Calculations on Ge3Bi12SiTe20 (P31m) with DFT-LDA yield a calculated widest band gap in the vicinity of the Fermi level of 0.314 eV and a calculated electronic gap between occupied and empty levels of 0.000 eV.
With r2SCAN meta-GGA, we obtain for ordered Zn0.25Cd0.75S0.25Se0.5Te0.25 (Amm2, #38) a volume of 27.7 A^3/atom.
Calculations on a (10-10) surface slab of CaAg2In (about 8 Å thick (on the ordered crystal's own axes), with Cd for the outermost Ag) with r2SCAN meta-GGA yield a vacuum work function of 3.33 eV.
With r2SCAN+D3(BJ), we obtain for RhAl3(11-20) surface (P6_3/mmc, #194) (8.5 Å film) a mean density of states in a window of roughly ±0.2 eV centred on EF of 0.280 states/eV per atom.
Calculations on ZrPdAg(11-20) surface (P6_3/mmc, #194) (9.4 Å film) with SOGGA (remark: doubtful: it includes the strain energy of another functional's geometry) yield a surface energy per unit area of 1.66 J/m^2.
With optB88-vdW, we obtain for a Tl_Al center (site 1 of 5) in ordered In0.125Ga0.25Al0.625As (Cm, #8) (1 in 10) (remark: doubtful: it includes the strain energy of another functional's geometry) a substitution energy of 1.72 eV.
With PET-OMAD-S (machine-learned potential), we obtain for Y2S2Te (Immm, #71) a G_VRH of 23.29 GPa, an isotropic Young's modulus in the Voigt–Reuss–Hill (VRH) scheme of 59.90 GPa, a Poisson's ratio (Voigt–Reuss–Hill average) of 0.286, a longitudinal wave speed cL in a polycrystal of 4.292 km s⁻¹, an aggregate shear-wave velocity VS of 2.349 km s⁻¹ and a Debye temperature (elastic) of 253.6 K.
Calculations on an O_N center in Sc3GeN2 (P6_3/mmc, #194) (1 in 12) with SCAN+rVV10 yield a mean density of states in a window of roughly ±0.4 eV centred on EF of 0.218 states/eV per atom.